Relaxed structures from a DFT study of Ga on Si's site next to Zr on Si's site in SiO2 (P3221)

They can include metastable forms and reference structures, such as a clean host or a free molecule. Learned potentials proposed many of the starting structures, and made any amorphous part.

A periodic cell (GaO96Si46Zr, net moment 1 μB), relaxed in HSE06:
144
Lattice="-12.2981 4.2602 0 -2.4596 -12.7805 0 7.3788 4.2602 10.8321" pbc="T T T"
Si -6.021 -10.538 0.007
Si -8.495 -6.274 0.025
Si -11.027 -2.015 0.004
Si -6.096 -1.99 0.001
Si -8.51 2.14 0.118
Ga -13.498 -5.757 0.231
O -11.766 -6.093 0.454
O -7.036 -5.985 0.638
O -2.216 -5.967 0.616
O -4.63 -1.813 0.642
O -11.959 2.443 0.577
O -4.57 -10.274 0.652
O -9.592 -1.746 0.678
O -7.027 2.334 0.685
O -12.064 -2.519 1.134
O -9.42 -6.805 1.235
O -4.616 -6.75 1.16
O -7.111 -2.48 1.152
O -2.156 -2.515 1.152
O -9.529 1.583 1.24
O -4.541 1.696 1.169
O -2.129 -10.966 1.439
Si -10.93 -6.542 1.747
Si -6.065 -6.505 1.816
Si -1.228 -6.526 1.761
Si -3.617 -2.284 1.807
Si -8.56 -2.245 1.81
Si -11 1.944 1.795
Si -5.991 1.893 1.83
Si -3.655 -10.759 1.893
O -11.519 -7.883 2.421
O -6.6 -7.885 2.449
O -1.765 -7.933 2.365
O 0.698 -3.66 2.434
O -9.055 -3.633 2.449
O -4.133 -3.641 2.503
O -6.502 0.524 2.5
O -1.749 0.631 2.468
O -10.94 -5.391 2.894
O 1.365 -1.141 2.895
O -3.678 -9.623 3.047
O -1.123 -5.459 2.972
O -5.998 -5.396 2.987
O -3.559 -1.159 2.961
O -8.484 -1.127 2.969
O -5.939 3.037 2.954
Si -7.522 -8.559 3.587
Si -2.654 -8.509 3.599
Si -9.991 -4.291 3.583
Si -0.184 -4.315 3.61
Si -7.532 -0.009 3.622
Si -2.639 -0.025 3.631
Si -10.02 4.277 3.551
Si -5.082 -4.256 3.657
O -8.55 -7.485 4.203
O 1.339 1.139 4.222
O -8.439 1.179 4.215
O -3.521 -7.328 4.253
O -10.898 -3.164 4.287
O -1.104 -3.182 4.285
O -6.029 -3.128 4.317
O -3.57 1.092 4.315
O -1.672 -9.132 4.718
O -9.05 -4.957 4.71
O 0.8 -4.924 4.734
O -1.653 -0.654 4.741
O -9.111 3.656 4.726
O -4.173 -4.877 4.837
O -6.67 -0.633 4.826
O -4.113 3.63 4.752
Si -8.574 -6.352 5.345
Si 1.327 -6.282 5.42
Si -1.129 -2.021 5.403
Si -8.54 2.304 5.369
Si -3.638 2.25 5.436
Si 1.291 2.264 5.374
Si -3.633 -6.261 5.452
Si -6.075 -1.98 5.453
O -7.083 -6.192 5.925
O 0.328 -1.79 6.037
O -4.587 -1.674 5.99
O 2.746 2.496 6.024
O -7.085 2.629 5.981
O -2.189 -6.009 6.114
O -9.518 -1.762 6.078
O -2.195 2.481 6.106
O 2.784 -2.475 6.549
O 0.286 1.788 6.54
O -7.1 5.994 6.543
O -4.641 -6.831 6.582
O 0.3 -6.75 6.572
O -2.132 -2.468 6.581
O -4.677 1.785 6.577
O -7.021 -2.44 6.694
Si -6.153 -6.717 7.129
Si -1.143 -6.503 7.239
Si -3.596 -2.177 7.161
Si 1.336 -2.246 7.215
Si -6.153 2.038 7.158
Si -1.147 2.008 7.235
Si 3.752 2.016 7.191
Si -8.52 -2.197 7.274
O -6.796 0.664 7.677
O -4.209 4.668 7.746
O -4.204 -3.518 7.796
O -1.653 -7.879 7.896
O -8.998 -3.607 7.887
O 0.835 -3.622 7.888
O -1.616 0.628 7.911
O 3.229 0.662 7.881
O -6.24 -5.652 8.332
O -3.538 -1.077 8.334
O 3.859 3.161 8.32
O -1.046 -5.378 8.386
O 3.793 -5.338 8.439
O 1.378 -1.105 8.355
O -6.105 3.051 8.414
O -1.057 3.135 8.384
Si 2.35 -8.523 9.011
Si -0.099 -4.256 9.041
Si -2.58 0.001 9.043
Si 2.27 0.054 9.025
Si -7.643 0.19 8.97
Si -5.118 4.18 8.994
Si -0.137 4.275 9.042
Zr -5.328 -4.212 9.177
O 3.661 -2.919 9.529
O 1.308 1.196 9.628
O -6.011 5.357 9.635
O 1.426 -7.389 9.675
O -1.04 -3.128 9.695
O -3.521 1.132 9.685
O -1.099 5.399 9.682
O -6.729 -2.868 9.842
O 0.813 -4.904 10.203
O -1.681 -0.656 10.206
O -6.632 -0.077 10.175
O -4.168 3.611 10.164
O 5.727 3.587 10.156
O 0.789 3.675 10.22
O 3.158 -0.505 10.254
O -4.142 -4.949 10.478
Si 3.698 -1.921 10.803
Si 6.229 2.204 10.805

A periodic cell (GaO96Si46Zr, charge +1, net moment 2 μB), relaxed in HSE06:
144
Lattice="-12.2981 4.2602 0 -2.4596 -12.7805 0 7.3788 4.2602 10.8321" pbc="T T T"
Si -6.013 -10.56 0.017
Si -8.414 -6.29 0.038
Si -11.085 -2.109 0.002
Si -6.127 -1.982 0.006
Si -8.487 2.232 0.086
O -11.681 -6.247 0.489
O -6.951 -5.98 0.62
O -2.237 -5.951 0.608
O -11.964 2.42 0.607
O -4.553 -10.294 0.652
O -4.672 -1.81 0.67
O -6.996 2.393 0.661
O -9.744 -1.817 0.805
Zr -13.112 -5.013 0.87
O -12.23 -2.777 1.05
O -7.189 -2.459 1.123
O -2.164 -2.513 1.123
O -4.577 -6.777 1.192
O -9.485 1.658 1.224
O -4.533 1.68 1.181
O -9.273 -6.82 1.312
O -2.079 -10.589 1.496
Si -10.791 -6.659 1.777
Si -6.03 -6.498 1.841
Si -1.29 -6.438 1.787
Si -3.604 -2.248 1.797
Si -5.993 1.913 1.819
Si -10.954 1.987 1.79
Si -3.636 -10.661 1.92
Si -8.594 -2.256 1.86
O -1.804 -7.897 2.4
O -11.371 -7.929 2.547
O -6.587 -7.86 2.48
O -9.031 -3.659 2.517
O -4.085 -3.609 2.515
O -11.488 0.627 2.47
O -6.553 0.556 2.479
O -1.594 0.691 2.51
O -11.021 -5.333 2.753
O -1.041 -5.398 2.94
O -3.487 -1.089 2.911
O 1.387 -1.084 2.882
O -5.958 -5.369 2.986
O -8.503 -1.123 2.994
O -5.917 3.045 2.956
O -3.796 -9.517 3.074
Si -7.514 -8.553 3.606
Si -10.046 -4.302 3.584
Si -5.066 -4.203 3.647
Si -0.116 -4.244 3.621
Si -7.553 0.018 3.622
Si -2.566 0.023 3.614
Si -9.99 4.276 3.607
Si -2.754 -8.469 3.685
O -8.549 -7.49 4.229
O -10.985 -3.166 4.233
O -6.024 -3.054 4.243
O -1.084 -3.132 4.237
O -8.487 1.185 4.223
O 1.382 1.193 4.206
O -3.529 -7.229 4.298
O -3.514 1.137 4.28
O -1.719 -9.124 4.718
O -9.199 -5.03 4.73
O 0.784 -4.915 4.765
O -6.663 -0.582 4.821
O -1.63 -0.622 4.758
O -9.173 3.641 4.832
O -4.109 3.647 4.778
O -4.183 -4.793 4.863
Si -8.622 -6.382 5.393
Si 1.277 -6.307 5.408
Si -6.093 -1.953 5.424
Si -1.13 -2.008 5.395
Si -8.565 2.276 5.41
Si -3.625 2.259 5.433
Si 1.279 2.28 5.394
Si -3.671 -6.166 5.516
O -7.158 -6.159 6.01
O -9.564 -1.825 6.047
O 0.328 -1.82 6.042
O -4.627 -1.675 6.034
O 2.723 2.544 6.05
O -7.092 2.591 5.977
O -2.193 2.495 6.128
O -2.218 -5.943 6.162
O 0.247 -6.78 6.548
O -2.156 -2.494 6.53
O 0.272 1.791 6.55
O -4.691 -6.731 6.626
O -7.082 -2.483 6.588
O 2.785 -2.516 6.607
O -4.667 1.761 6.559
O -7.155 5.93 6.568
Si -6.142 2.016 7.141
Si -6.196 -6.625 7.225
Si -8.548 -2.264 7.221
Si 1.317 -2.282 7.231
Si -3.609 -2.224 7.156
Si 3.71 2.003 7.216
Si -1.172 -6.508 7.254
Si -1.156 2.016 7.261
O -4.131 -3.651 7.709
O -6.767 0.637 7.68
O -4.179 4.711 7.821
O -1.701 -7.897 7.862
O -9.018 -3.658 7.864
O 0.821 -3.665 7.891
O -1.62 0.63 7.937
O 3.141 0.649 7.865
O -6.287 -5.578 8.427
O -1.037 -5.426 8.436
O 3.788 -5.404 8.39
O -3.473 -1.167 8.359
O 1.322 -1.142 8.375
O -6.099 3.043 8.386
O -1.085 3.13 8.424
O 3.848 3.12 8.367
O -5.744 -2.672 8.895
Si -7.636 0.099 8.918
Si 2.349 -8.547 9.019
Ga -5.055 -4.484 9.045
Si 2.212 0.031 9.024
Si -5.135 4.172 9.004
Si -0.159 4.291 9.048
Si -0.09 -4.291 9.065
Si -2.543 -0.067 9.051
O 3.722 -3.027 9.585
O 1.435 -7.399 9.676
O -1.015 -3.147 9.718
O -3.552 1.003 9.733
O 1.275 1.173 9.66
O -6.022 5.34 9.654
O -1.093 5.444 9.676
O -6.595 -0.325 10.082
O 0.839 -4.913 10.226
O -1.652 -0.681 10.243
O 3.134 -0.563 10.214
O -4.27 3.505 10.213
O 5.751 3.602 10.163
O 0.783 3.685 10.21
O -4.082 -4.849 10.455
Si 3.672 -1.954 10.789
Si 6.246 2.212 10.803

A periodic cell (GaO96Si46Zr, net moment 1 μB), relaxed in HSE06:
144
Lattice="-12.2981 4.2602 0 -2.4596 -12.7805 0 7.3788 4.2602 10.8321" pbc="T T T"
Si -8.446 -6.29 0.04
Si -11.022 -2.051 0.028
Si -6.101 -1.976 0.004
Si -8.541 2.247 0.072
O -4.602 -10.239 0.647
O -6.969 -6.002 0.607
O -2.183 -6.006 0.595
O -11.991 2.421 0.619
O -11.57 -5.81 0.745
O -9.583 -1.783 0.69
O -4.642 -1.785 0.653
O -7.051 2.425 0.652
O -2.177 -2.518 1.117
O -4.573 -6.736 1.208
O -12.049 -2.532 1.176
O -7.103 -2.49 1.158
O -9.523 1.663 1.225
O -4.578 1.76 1.163
O -2.201 -11.008 1.289
O -9.301 -6.834 1.306
Si -6.039 -6.495 1.831
Si -1.215 -6.517 1.782
Si -3.62 -2.286 1.798
Si -8.541 -2.245 1.83
Si -10.994 1.969 1.803
Si -6.037 1.975 1.806
Si -3.69 -10.765 1.867
Si -10.75 -6.526 1.934
O -11.511 -7.857 2.423
O -1.744 -7.924 2.394
O -1.789 0.63 2.431
O -6.571 -7.874 2.464
O -4.121 -3.656 2.484
O -9.019 -3.627 2.502
O 0.752 -3.636 2.493
O -6.542 0.602 2.469
O 1.356 -1.096 2.889
O -5.981 3.116 2.941
O -3.622 -9.655 3.031
O -6.016 -5.368 2.984
O -1.131 -5.411 2.954
O -3.557 -1.18 2.973
O -8.463 -1.109 2.972
O -10.724 -5.502 3.173
Si -7.529 -8.516 3.595
Si -2.646 -8.513 3.612
Si -0.189 -4.284 3.626
Si -7.517 0.025 3.613
Si -2.654 -0.021 3.62
Si -10.023 4.301 3.557
Si -9.864 -4.259 3.717
Si -5.068 -4.25 3.653
O -8.511 -7.394 4.208
O -3.551 -7.353 4.241
O -8.439 1.186 4.243
O 1.338 1.175 4.211
O -10.853 -3.158 4.338
O -5.971 -3.091 4.311
O -1.112 -3.15 4.299
O -3.583 1.1 4.299
O -1.637 -0.613 4.719
O -9.123 3.676 4.732
O -1.688 -9.124 4.756
O -4.172 -4.905 4.821
O 0.746 -4.93 4.767
O -6.596 -0.59 4.776
O -4.145 3.625 4.756
O -8.876 -4.833 4.852
Si -8.508 -6.304 5.402
Si -3.637 -6.285 5.447
Si -1.128 -1.975 5.406
Si -6.053 -1.944 5.446
Si -3.666 2.245 5.434
Si -8.546 2.327 5.377
Si 1.263 2.262 5.403
Si 1.306 -6.268 5.457
O -7.026 -6.232 5.996
O 0.34 -1.741 6.022
O -7.094 2.69 5.977
O -2.174 -6.04 6.073
O -9.556 -1.7 6.117
O -4.601 -1.644 6.078
O -2.231 2.472 6.122
O 2.709 2.482 6.071
O 0.238 1.758 6.544
O -7.104 6.024 6.533
O -4.6 -6.875 6.602
O 0.292 -6.777 6.601
O -7.073 -2.399 6.613
O -2.116 -2.374 6.606
O 2.783 -2.447 6.565
O -4.711 1.76 6.562
Si -6.177 2.058 7.141
Si -6.103 -6.774 7.199
Si -1.165 -6.518 7.234
Si -3.603 -2.243 7.204
Si 1.324 -2.217 7.21
Si 3.754 2.011 7.204
Si -8.532 -2.202 7.259
Si -1.191 1.989 7.254
O -6.882 0.69 7.61
O -4.093 -3.682 7.656
O -4.196 4.583 7.736
O -1.687 -7.883 7.902
O -9.02 -3.604 7.876
O 0.8 -3.596 7.859
O -1.691 0.603 7.919
O 3.257 0.645 7.895
O 3.855 3.149 8.34
O -6.177 -5.794 8.444
O -1.075 -5.369 8.36
O 1.375 -1.093 8.367
O -6.109 3.017 8.436
O -1.082 3.118 8.404
O 3.787 -5.372 8.463
O -3.567 -1.205 8.466
Ga -5.021 -4.548 8.898
Si 4.602 -4.053 8.909
Si 2.35 -8.529 9.013
Si -0.122 -4.251 9.011
Si 2.283 0.056 9.037
Si -5.105 4.147 9.002
Si -2.597 -0.058 9.081
Si -0.176 4.284 9.055
O -6.189 -3.084 9.291
O 3.64 -2.943 9.564
O 1.328 1.208 9.632
O -5.995 5.333 9.631
O 1.423 -7.409 9.698
O -1.048 -3.136 9.704
O -3.55 1.059 9.735
O -1.115 5.434 9.68
O 0.818 -4.902 10.147
O -6.615 -0.14 10.057
O 5.754 3.59 10.14
O -1.652 -0.672 10.235
O -4.165 3.564 10.175
O 0.754 3.679 10.229
O 3.169 -0.513 10.264
O -4.14 -4.846 10.415
Si 1.33 -6.264 10.824
Si 3.71 -1.922 10.824
Zr -5.931 -1.737 10.83
Si 6.237 2.196 10.79

A periodic cell (GaO96Si46Zr, charge +1, net moment 2 μB), relaxed in HSE06:
144
Lattice="-12.2981 4.2602 0 -2.4596 -12.7805 0 7.3788 4.2602 10.8321" pbc="T T T"
Si -8.482 -6.266 0.013
Si -11.012 -2.027 0.016
Si -6.09 -1.998 0.006
Si -3.66 -6.158 0.057
Si -8.517 2.142 0.107
Ga -13.449 -5.785 0.341
O -4.586 -10.25 0.629
O -7.019 -5.992 0.629
O -2.18 -5.968 0.648
O -11.719 -5.921 0.552
O -4.622 -1.814 0.642
O -11.961 2.444 0.583
O -9.578 -1.766 0.683
O -7.037 2.346 0.679
O -12.049 -2.546 1.146
O -9.409 -6.804 1.223
O -4.604 -6.703 1.23
O -7.098 -2.488 1.163
O -2.157 -2.523 1.159
O -9.532 1.588 1.233
O -4.553 1.71 1.159
O -2.181 -10.992 1.414
Si -10.886 -6.519 1.799
Si -6.085 -6.488 1.844
Si -1.193 -6.535 1.8
Si -8.545 -2.254 1.822
Si -3.62 -2.295 1.812
Si -11.001 1.94 1.797
Si -6.004 1.905 1.825
Si -3.709 -10.76 1.883
O -1.767 -7.97 2.326
O -11.546 -7.87 2.384
O 0.694 -3.665 2.436
O -1.798 0.628 2.439
O -6.6 -7.881 2.457
O -4.139 -3.666 2.487
O -9.04 -3.64 2.468
O -6.505 0.536 2.503
O 1.369 -1.146 2.899
O -5.955 3.051 2.948
O -3.688 -9.629 3.035
O -1.095 -5.491 3.019
O -10.87 -5.439 3.001
O -6.043 -5.376 3.007
O -3.572 -1.184 2.979
O -8.475 -1.131 2.977
Si -10.016 4.278 3.541
Si -7.539 -8.549 3.588
Si -2.658 -8.52 3.591
Si -9.951 -4.281 3.63
Si -0.171 -4.312 3.629
Si -7.529 -0.005 3.625
Si -2.657 -0.034 3.627
Si -5.088 -4.255 3.658
O -8.564 -7.459 4.186
O -3.511 -7.323 4.224
O 1.346 1.142 4.211
O -8.444 1.178 4.223
O -10.9 -3.16 4.286
O -1.107 -3.186 4.29
O -6.009 -3.104 4.314
O -3.58 1.089 4.313
O -1.675 -9.138 4.704
O -1.64 -0.644 4.718
O -9.095 3.664 4.714
O -9.001 -4.91 4.772
O -4.183 -4.888 4.835
O 0.82 -4.908 4.753
O -6.67 -0.618 4.841
O -4.14 3.63 4.758
Si -8.566 -6.346 5.352
Si -3.63 -6.271 5.441
Si 1.323 -6.283 5.421
Si -1.12 -2.007 5.391
Si -8.539 2.31 5.364
Si -3.634 2.254 5.426
Si 1.29 2.26 5.371
Si -6.057 -1.964 5.451
O -7.067 -6.237 5.92
O 0.348 -1.781 6.009
O -4.579 -1.649 6.007
O 2.741 2.5 6.026
O -7.082 2.624 5.988
O -2.184 -6.021 6.096
O -9.507 -1.791 6.064
O -2.19 2.491 6.086
O 0.282 1.778 6.532
O -7.1 5.99 6.539
O -4.627 -6.859 6.574
O 0.305 -6.745 6.579
O 2.806 -2.465 6.572
O -2.11 -2.431 6.587
O -4.661 1.782 6.584
O -7.001 -2.444 6.696
Si -6.14 -6.756 7.122
Si -1.148 -6.506 7.233
Si -8.515 -2.251 7.239
Si -3.58 -2.172 7.163
Si 1.331 -2.245 7.199
Si -1.152 2.008 7.223
Si 3.751 2.012 7.184
Si -6.125 2.069 7.15
O -6.773 0.669 7.681
O -4.181 -3.537 7.762
O -4.196 4.637 7.759
O -1.652 -7.88 7.896
O -8.976 -3.635 7.899
O 0.838 -3.625 7.869
O -1.645 0.629 7.893
O 3.224 0.652 7.865
O -6.245 -5.677 8.316
O 3.861 3.146 8.326
O -1.065 -5.367 8.369
O 3.774 -5.361 8.403
O -3.547 -1.1 8.368
O 1.378 -1.122 8.357
O -6.101 3.038 8.435
O -1.059 3.128 8.377
Si -7.709 0.177 8.864
Si 2.347 -8.539 9.018
Si -0.112 -4.25 9.019
Si -2.58 -0.001 9.046
Si 2.273 0.042 9.01
Si -5.108 4.174 9.015
Si -0.137 4.268 9.038
Zr -5.319 -4.234 9.122
O -6.006 5.352 9.643
O 1.43 -7.391 9.665
O -1.038 -3.113 9.676
O 3.714 -3.044 9.701
O -3.538 1.118 9.692
O 1.325 1.167 9.651
O -1.1 5.393 9.678
O -6.595 -2.727 9.785
O -6.605 -0.053 10.123
O 0.806 -4.9 10.176
O -1.662 -0.641 10.203
O 3.201 -0.555 10.199
O -4.17 3.598 10.189
O 5.735 3.588 10.165
O 0.788 3.658 10.211
O -4.155 -4.948 10.449
Si 1.336 -6.274 10.821
Si 6.229 2.199 10.815

A periodic cell (GaO96Si46Zr, charge -1), relaxed in HSE06:
144
Lattice="-12.2981 4.2602 0 -2.4596 -12.7805 0 7.3788 4.2602 10.8321" pbc="T T T"
Si -5.986 -10.521 0.003
Si -8.513 -6.282 0.042
Si -11.053 -2.065 0.017
Si -6.095 -1.988 0.001
Ga -13.509 -5.96 0.107
Si -8.505 2.2 0.096
O -11.756 -5.97 0.525
O -4.547 -10.23 0.648
O -7.043 -5.996 0.639
O -2.221 -5.969 0.632
O -11.948 2.403 0.6
O -7.001 2.363 0.639
O -9.603 -1.799 0.669
O -4.635 -1.803 0.653
O -7.113 -2.494 1.142
O -2.152 -2.513 1.135
O -4.624 -6.768 1.153
O -12.076 -2.53 1.172
O -9.487 1.616 1.244
O -4.525 1.716 1.155
O -9.428 -6.789 1.265
O -2.105 -10.882 1.524
Si -10.947 -6.507 1.773
Si -6.067 -6.508 1.814
Si -1.243 -6.525 1.79
Si -8.561 -2.264 1.804
Si -3.602 -2.277 1.802
Si -10.963 1.943 1.803
Si -5.987 1.908 1.792
Si -3.624 -10.707 1.9
O -11.532 -7.863 2.434
O -6.517 0.538 2.448
O -1.776 0.679 2.43
O -6.607 -7.876 2.468
O -1.805 -7.876 2.459
O 0.778 -3.677 2.454
O -9.039 -3.644 2.468
O -4.109 -3.64 2.495
O -8.479 -1.128 2.946
O 1.378 -1.148 2.912
O -5.945 3.034 2.936
O -10.91 -5.413 2.98
O -5.989 -5.383 2.968
O -1.118 -5.412 2.962
O -3.534 -1.155 2.958
O -3.748 -9.592 3.081
Si -7.542 -8.563 3.588
Si -2.699 -8.511 3.645
Si -9.965 -4.291 3.619
Si -5.066 -4.252 3.644
Si -0.156 -4.298 3.608
Si -7.524 -0.003 3.586
Si -2.623 0.005 3.604
Si -10.01 4.276 3.564
O -8.592 -7.499 4.188
O -8.441 1.167 4.2
O -3.575 -7.358 4.342
O -10.868 -3.155 4.311
O -6.004 -3.109 4.288
O -1.056 -3.131 4.252
O -3.573 1.089 4.321
O 1.345 1.105 4.28
O -1.71 -9.161 4.747
O -9.003 -4.944 4.738
O -1.597 -0.601 4.692
O -9.078 3.644 4.725
O -4.169 -4.88 4.825
O 0.785 -4.925 4.76
O -6.633 -0.611 4.774
O -4.152 3.616 4.763
Si -8.573 -6.371 5.337
Si 1.331 -6.276 5.445
Si -6.058 -1.959 5.424
Si -1.087 -1.966 5.365
Si -3.649 2.244 5.443
Si 1.27 2.247 5.408
Si -8.533 2.281 5.366
Si -3.651 -6.246 5.497
O -7.066 -6.284 5.879
O 0.366 -1.747 6.016
O -4.578 -1.647 5.975
O -7.079 2.563 5.998
O -2.188 -6.001 6.123
O -9.527 -1.74 6.109
O -2.207 2.491 6.113
O 2.72 2.501 6.068
O 2.785 -2.495 6.543
O -2.092 -2.393 6.535
O -7.107 5.997 6.536
O 0.293 -6.763 6.58
O -7.039 -2.422 6.622
O -4.67 1.762 6.593
O 0.264 1.768 6.575
O -4.643 -6.768 6.663
Si -3.577 -2.209 7.119
Si -6.185 -6.731 7.153
Si -1.149 -6.506 7.246
Si 1.341 -2.237 7.207
Si -6.146 1.993 7.186
Si 3.756 2.022 7.207
Si -8.498 -2.192 7.282
Si -1.176 2.005 7.253
O -4.097 -3.624 7.623
O -6.746 0.619 7.744
O -4.192 4.623 7.751
O -1.668 -7.882 7.9
O -8.985 -3.611 7.869
O 0.799 -3.599 7.875
O -1.672 0.631 7.922
O 3.254 0.661 7.902
O -6.398 -5.672 8.322
O -3.531 -1.154 8.342
O 3.881 3.164 8.336
O -1.041 -5.387 8.395
O 3.782 -5.337 8.443
O 1.395 -1.101 8.35
O -6.112 3.038 8.417
O -1.076 3.136 8.399
Si 2.388 -8.52 9.013
Si -0.105 -4.252 9.044
Zr -5.298 -4.233 9.038
Si 4.672 -4.111 9.029
Si 2.285 0.05 9.035
Si -5.112 4.154 8.999
Si -2.617 -0.042 9.05
Si -0.155 4.282 9.05
O 3.678 -2.912 9.515
O -6.426 -2.855 9.575
O 1.323 1.199 9.628
O -5.999 5.333 9.643
O 1.467 -7.386 9.684
O -1.053 -3.146 9.719
O -3.571 1.074 9.703
O -1.105 5.414 9.686
O 0.835 -4.896 10.184
O -1.676 -0.666 10.201
O -4.174 3.565 10.169
O 5.759 3.579 10.153
O 0.779 3.673 10.22
O 3.155 -0.515 10.271
O -6.715 -0.134 10.292
O -4.135 -4.906 10.463
Si 3.704 -1.939 10.804
Si 6.255 2.196 10.801
